## SnCdTeSe (P4/mmm)
DFT (PBEsol) results
average DOS within approximately ±0.2 eV of the Fermi level: 0.184 states/eV per atom
mean Fermi velocity ⟨v_F⟩: 7.568 10⁵ m/s